Simulation summary

## cubic InIrMgTi (F-43m)
DFT-LDA results
hole eff. mass (directional harmonic avg.): 0.707 m_e
GH: 44.82 GPa
isotropic Young's modulus in the Voigt–Reuss–Hill (VRH) scheme: 122.9 GPa
c11: 180.5 GPa
c12: 147.4 GPa

## tetragonal BrCs2I3Sn (I4mm)
GGA-PBEsol results
hole eff. mass (directional harmonic avg.): 0.118 m_e

## tetragonal BeMgSe2 (P-4m2)
r²SCAN+D4 results
hole eff. mass (directional harmonic avg.): 0.498 m_e

## tetragonal Al3In2Sb5 (I-4m2)
DFT-LDA results
hole eff. mass (directional harmonic avg.): 0.108 m_e